DFT results

- decomposition of adsorbed SiCl₂N(CH₃)₂ to adsorbed N(CH₃)₂ and adsorbed SiCl₂ on Co/Si-terminated CoSi₂(110): rev-vdW-DF2 d(N–Si) at the transition state for the bond being cleaved 2.89 Å, magnitude of the imaginary vibrational wavenumber at the saddle point, slab kept rigid 62 cm-1, Bader charge on the adsorbate in the transition state (net) -0.55 e, ZPE correction to Ea,fwd -0.05 eV
- monoclinic HfO2 (P21/c), interstitial W, net spin 1 μB at charge -1 and 0 μB at charge -2: HSE06 (remark: such energies were too low in their lab check) E_abs for electron photoemission to the conduction band from q = -2 (vertical) 1.41 eV
- germanium (No. 227), ordered alloy with Se substituting for 1 of 16 Ge atoms, neutral Ge15Se cell of symmetry F-43m, in shear on (111) along [11-2], other stresses relaxed: r²SCAN (remark: on a coarse k-mesh that may miss the band edges) Eg at the highest stress reached in r2SCAN (highest filled to lowest empty state, 0 if the impurity supplies carriers) 0.00 eV
- exchange reaction VOCl₃(g) + SiH₂I₂(g) → VOCl₂I(g) + SiH₂ClI(g): transition-state theory with Eckart tunneling on ωB97M-V//ωB97X-D3(BJ) (remark: not checked against measurements) log₁₀[k∞(100 °C)/(cm³ molec⁻¹ s⁻¹)] -29.5, log₁₀[k∞(200 °C)/(cm³ molec⁻¹ s⁻¹)] -26.5, log₁₀[k∞(300 °C)/(cm³ molec⁻¹ s⁻¹)] -24.6, log₁₀[k∞(400 °C)/(cm³ molec⁻¹ s⁻¹)] -23.2
- amorphous 1:3:6 indium-gallium-zinc oxide, O atom (bonded to 1 Ga and 2 Zn; 3.12 Å from the defect) at an O vacancy holding one H (charge +1; as H on metal; the missing O was bonded to 1 Ga and 3 Zn; nearest metals Zn at 1.7 Å, Zn at 2.1 Å, Ga at 2.7 Å, Zn at 2.7 Å and Ga at 3.5 Å): LAK on r2SCAN geometries (remark: such values missed their lab check; a learned potential made the glass) ¹⁷O quadrupolar coupling constant C_Q 3.36 MHz
- reaction Ni(CH3N(CH2)CH2CH(CH3)O)(dmap)* → Ni(dmap)* + CH3N(CH2)CH2CH(CH3)O* on Ni(111), dmap: 1-dimethylamino-2-propoxide: optB88-vdW//rev-vdW-DF2 (remark: the same calculation in rev-vdW-DF2 missed its lab check; the barrier may be too low, as DFT didn't follow the whole path) energy barrier for the surface reaction from the adsorbed initial state 0.74 eV
- amorphous In-Ga oxide (In:Ga = 1:1), Ga atom (bonded to 4 O; 3.81 Å from the defect) at an O vacancy (charge +2; the missing O was bonded to 3 Ga; nearest metals Ga at 2.0 Å, Ga at 2.2 Å, Ga at 2.3 Å, Ga at 3.2 Å and In at 3.5 Å): r²SCAN (remark: not checked against measurements; a learned potential made the glass; without the cell's charged background, about 0.2 eV higher per unit of positive charge; with the core hole its sign may differ) Ga 1s binding energy shift in the initial-state approximation, relative to the Ga mean in the pristine film 0.33 eV, Ga 1s BE shift (initial state only, same atom, defective minus pristine) 0.01 eV
- beta-carborundum, Cu_Si, net spin 2 μB at charge -1 and 1 μB at charge -2: HISS (remark: the spin is unsure; such barriers missed their lab check, and real ones can be far lower) Marcus barrier height for electron trapping at the defect with charge -1 0.06 eV
- amorphous In-Zn oxide (In:Zn = 1:5), O atom (neighbours Zn at 1.95 Å (which has 4 O), Zn at 2.04 Å (5 O), Zn at 2.05 Å (4 O), Zn at 2.11 Å (4 O); 1.92 Å from the defect) at an O vacancy (charge +2; the missing O was bonded to 4 Zn; nearest metals Zn at 1.9 Å, Zn at 2.0 Å, Zn at 2.1 Å, Zn at 2.5 Å and Zn at 2.9 Å), 1 eV broadening, energy scale calibrated to ZnO's measured peak: LAK with a full core hole on r2SCAN geometries (remark: not checked against measurements; a learned potential made the glass) peak absorption cross section at the oxygen K edge (1st peak out of 2) 1.19 Mb, O K-edge XAS peak cross-section (peak 2 of 2) 0.41 Mb
- Zn2SnO4 (P4122) with Ga on 12.5% of the Zn sites (3.1×10²¹ cm⁻³), periodic array of neutral dopants, site beside 6 O, at the undoped r2SCAN lattice, site symmetry 2, no spin-orbit coupling: LAK on r2SCAN geometries (remark: the same calculation in HSE06 missed its lab check; another form is close in energy, and other methods may prefer it) optical effective mass for E ∥ c (pure host, rigid bands, equal electron count) 0.566 m₀, free-carrier optical mass for light polarized perpendicular to c (rigid-band host, equal electron concentration) 0.579 m₀
- H_i near the o-Hf₀.₅Zr₀.₅O₂(100)/a-Al₂O₃ interface, 1.4 Å into the amorphous Al2O3 from interface 1, bonded to 1 O at charge +1, bonded to 1 Hf + 1 Zr at charge -1: r²SCAN (remark: one site in one model; shallow levels aren't counted; its depth differs with its charge) favoured charge state with the Fermi level at the valence band edge of orthorhombic Hf₀.₅Zr₀.₅O₂ 1 e, equilibrium defect charge state for EF at the orthorhombic Hf₀.₅Zr₀.₅O₂ CBM -1 e
- gaseous P(NEt2)2, name: bis(diethylamido)phosphorus: ωB97M-V//ωB97X-D3(BJ) (remark: not checked against measurements) adiabatic ionization energy (AIE) 5.21 eV